Computed values

Calculations on intermetallic VCo<sub>5</sub> [Cmmm, orthorhombic] with PBEsol (remark: doubtful) yield a formation enthalpy of -0.1 eV per atom.